Computed values

Calculations on ZrCp(NMe2)3 adsorbed on fluorinated monoclinic HfO2(-111), with 18.3 F per nm² (coverage 0.76 per nm², intact) with r2SCAN+rVV10 (remark: partly dissociated, with a bond stretched by over 18%; the surface is metastable, as it has a lower form; a bond of the surface opens) yield a surface deformation energy of 1.97 eV, an adsorbate deformation energy of 1.27 eV, an adsorbate-surface interaction energy E_int at the adsorbed geometry of -5.15 eV and a ΔEc,nl on adsorption (nonlocal dispersion term) of -0.67 eV. Calculations on SiCl4/a-InGaZnO4 with 6.9 surface OH groups per nm² (coverage 0.86 per nm², intact) with r2SCAN+rVV10 (remark: one small patch, and a learned potential made the glass; the surface is metastable, as it has a lower form; at best metastable, as a reacted form is lower in r2SCAN+rVV10) yield a surface deformation energy of 2.29 eV, an adsorbate deformation energy of 3.81 eV, an adsorbate-surface interaction energy E_int at the adsorbed geometry of -7.36 eV, a ΔEc,nl on adsorption (nonlocal dispersion term) of -0.64 eV, a ΔZPE of adsorption of 0.02 eV and a top harmonic vibrational wavenumber of the adsorbate of 666 cm^-1. With r2SCAN+rVV10, we obtain for B2H6 adsorbed on amorphous SiO2 with 4.1 OH per nm² (coverage 0.69 per nm², intact) (remark: one small patch, and a learned potential made the glass; the surface is metastable, as it has a lower form) a surface deformation energy of 0.01 eV, an adsorbate deformation energy of 0.01 eV, an adsorbate-surface interaction energy E_int at the adsorbed geometry of -0.41 eV and a ΔEc,nl on adsorption (nonlocal dispersion term) of -0.20 eV. Calculations on W(CO)6 on O-precovered Ir(111) (quarter monolayer, fcc hollows, 2×2 periodicity) (coverage 0.98 per nm², intact) with r2SCAN+rVV10 (remark: at best metastable, as a reacted form is lower in r2SCAN+rVV10) yield a surface deformation energy of 0.01 eV, an adsorbate deformation energy of 0.04 eV, an adsorbate-surface interaction energy E_int at the adsorbed geometry of -0.90 eV and a ΔEc,nl on adsorption (nonlocal dispersion term) of -0.65 eV. Calculations on EtSH adsorbed on bare Ge(100), with buckled dimers (p(2×2)) (coverage 0.78 per nm², intact) with r2SCAN+rVV10 yield a surface deformation energy of 0.10 eV, an adsorbate deformation energy of 0.01 eV, an adsorbate-surface interaction energy E_int at the adsorbed geometry of -1.30 eV and a ΔEc,nl on adsorption (nonlocal dispersion term) of -0.28 eV. With r2SCAN+rVV10, we obtain for trimethylaluminum (TMA) adsorbed on clean Pd(111) (coverage 0.95 per nm², intact) (remark: partly dissociated, with a bond stretched by over 18%) a surface deformation energy of 0.16 eV, an adsorbate deformation energy of 3.40 eV, an adsorbate-surface interaction energy E_int at the adsorbed geometry of -5.93 eV and a ΔEc,nl on adsorption (nonlocal dispersion term) of -0.57 eV. With r2SCAN+rVV10, we obtain for adsorbed SiCl(CH3)3 on the bare (100) facet of MgO (coverage 0.71 per nm², intact) (remark: at best metastable, as a reacted form is lower in r2SCAN+rVV10) a surface deformation energy of 0.03 eV, an adsorbate deformation energy of 0.05 eV, an adsorbate-surface interaction energy E_int at the adsorbed geometry of -0.58 eV and a ΔEc,nl on adsorption (nonlocal dispersion term) of -0.30 eV. Calculations on iPrOH adsorbed on bare Ru(0001) (coverage 0.99 per nm², intact) with r2SCAN+rVV10 yield a surface deformation energy of 0.03 eV, an adsorbate deformation energy of 0.05 eV, an adsorbate-surface interaction energy E_int at the adsorbed geometry of -1.18 eV and a ΔEc,nl on adsorption (nonlocal dispersion term) of -0.40 eV.